compound & system & functional & remark & result \\
\hline
amorphous HfO$_2$ surface with an OH density of 6.7 nm⁻² and chemisorbed O-Ru(C$_6$H$_6$)(chd·H)* formed when Ru(C$_6$H$_6$)(chd) reacts at O-H* with H transferred to the chd ligand & reaction Ru(C6H6)(chd·H)* + H2 → RuH(C6H6)(chd·H)* + H* (with that H on an atom that held the fragment), lateral cell area: 1.19 nm² & HSE06-D3(BJ)//r²SCAN+rVV10 & not checked against measurements; a barrierless path may exist; a lower path may exist; one patch of a glass that a learned potential made & E$_a$ from the adsorbed state 1.81 eV; E$_{TS}$ relative to the separated reactants 1.65 eV \\
bare TiN(100) & inhibitor layer of pinacolborane (bound by HBpin → HBpin*), 1.78 nm² cell & r²SCAN+rVV10 & this method missed its lab check on layers' densities and losses; its electronic state is in doubt & θ$_{sat}$, until sites run out or further molecules gain over 0.5 eV less than the first 2.2 molecules per nm² \\
clean Cu(100) surface & reaction HfCp(NMe2)3 → Hf(NMe2)3* + C5H5* (HfCp(NMe2)3 = (cyclopentadienyl)tris(dimethylamido)hafnium), lateral cell area: 1.01 nm² & rev-vdW-DF2//r²SCAN+rVV10 & r2SCAN+rVV10 missed its lab check on barriers; a higher saddle may lie on the way; crowded by its periodic images; the adsorbed molecule has a nearly broken bond & E$_a$ from the adsorbed state 0.84 eV \\
SiOCH model surface of methylated a-SiO$_2$ (2.8 Si-CH$_3$/nm², 1.4 OH/nm²) & reaction O-H* + AlHMe2 → O-AlHMe* + CH4 (AlHMe2 = hydridodimethylaluminium) at a full inhibitor layer of (dimethylamino)trimethylsilane (bound by SiMe3(NMe2) + H* → SiC3H9* + C2H7N; 0.7 per nm²), lateral cell area: 1.45 nm² & optB88-vdW//r²SCAN+rVV10 & not checked against measurements; one patch of a glass that a learned potential made; the slab may have a lower form & E$_{TS}$ relative to the separated reactants 0.57 eV; E$_a$ from the adsorbed state 1.49 eV; transition-state energy difference between the inhibited and uninhibited surfaces (inhibited − uninhibited, each at its best site) 1.19 eV; energy change of reaction from isolated reactants to adsorbed products -1.63 eV; reaction energy from the separated reactants to the separated products -1.23 eV \\
Cl-passivated Si(100)-2×1 with each dimer atom bonded to one Cl & reaction MoCl5 → MoCl4(Cl)* + Cl* (in which the surface's Si-Cl bond parts, with what it took from the surface in brackets), lateral cell area: 1.18 nm² & rev-vdW-DF2//r²SCAN+rVV10 & r2SCAN+rVV10 missed its lab check on barriers & E$_a$ from the adsorbed state 0.73 eV; E$_{TS}$ relative to the separated reactants 0.38 eV \\
non-crystalline Si$_3$N$_4$ with 4.3 surface NH$_2$ and 4.3 surface NH per square nanometer & reaction N-H* + Hf(NMe2)4 → N-Hf(NMe2)3* + HNMe2 (Hf(NMe2)4 = tetrakis(dimethylamido)hafnium) at a full inhibitor layer of 1,2-ethanedithiol (bound by ethanedithiol + NH2* → C2H5S2* + NH3; 3.4 per nm²), less one molecule per cell,, 1.16 nm² surface unit cell, gas-phase pressure of 10 Pa & transition-state theory on rev-vdW-DF2//r²SCAN+rVV10 & not checked against measurements; its edge-sharing tetrahedra may be unusually reactive; one patch of a glass that a learned potential made; the reference layer relaxed to a lower form; the slab has a lower form; with estimated vibrations & log10 of the rate constant from the adsorbed state in s⁻¹ at 250 °C -10.2 \\
clean W(110) surface & H2O adsorbed on a full inhibitor layer of 1-hexyne (bound by BuCCH → C6H9* + ½ H2; 5.4 per nm²), lateral cell area: 1.48 nm² & optB88-vdW//r²SCAN+rVV10 & r2SCAN+rVV10 missed its lab check on layers' densities and losses & molecular adsorption energy, E(surface + molecule) − E(surface) − E(molecule) -0.39 eV \\
hydroxylated monoclinic ZrO2(-111), with 4.5 bridging OH per nm², carrying the product of Ru(dmbd)(CO)3 → Ru(dmbd)(CO)2* + CO & reaction Ru(dmbd)(CO)2* + H2 → Ru(dmbd)(CO)(H2)* + CO, 1.33 nm² cell, gas at 10 Pa & transition-state theory on r²SCAN+rVV10 & not checked against measurements & lg(r$_{net}$ / s⁻¹) per site, competing pathways excluded, T = 150 °C -16.0; lg(r$_{net}$ / s⁻¹) per site, competing pathways excluded, T = 250 °C -12.2; lg(r$_{net}$ / s⁻¹) per site, competing pathways excluded, T = 350 °C -9.6; lg(r$_{net}$ / s⁻¹) per site, competing pathways excluded, T = 450 °C -7.7 \\
clean Ru(0001) surface & reaction CoCp(CO)2 → Co(C5H5)(CO)* + CO* (CoCp(CO)2 = dicarbonyl(cyclopentadienyl)cobalt) at a full inhibitor layer of acetic acid (bound by AcOH → C2H3O2* + ½ H2; 7.6 per nm²), 1.57 nm² surface unit cell, gas-phase pressure of 10 Pa & transition-state theory on r²SCAN+rVV10 & not checked against measurements; from a constrained structure, not a true saddle; its electronic state is in doubt; the inhibitors move aside, over an unknown barrier; with estimated vibrations & log10 A (s⁻¹), reaction from the adsorbed state, 250 °C 11.6; log10 of the rate constant from the adsorbed state in s⁻¹ at 250 °C -49.6 \\
hydrogen-passivated Si$_{0.5}$Ge$_{0.5}$(100)-(2×1) surface with a single H on every dimer atom & reaction RuCp2 → Ru(C5H5)* + C5H5* (RuCp2 = bis(cyclopentadienyl)ruthenium), 1.22 nm² surface unit cell, gas-phase pressure of 10 Pa & transition-state theory on rev-vdW-DF2//r²SCAN+rVV10 & this method missed its lab check on sticking probabilities; a lower path may exist; one random arrangement of the alloy; other bonds change too; the product can fall back, so it assumes a further step that takes 1 s; the saddle covers only part of the step; with estimated vibrations & lg(r$_{net}$ / s⁻¹) per site, competing pathways excluded, T = 150 °C -29.6; lg(r$_{net}$ / s⁻¹) per site, competing pathways excluded, T = 250 °C -26.4; lg(r$_{net}$ / s⁻¹) per site, competing pathways excluded, T = 350 °C -24.1; lg(r$_{net}$ / s⁻¹) per site, competing pathways excluded, T = 450 °C -22.5 \\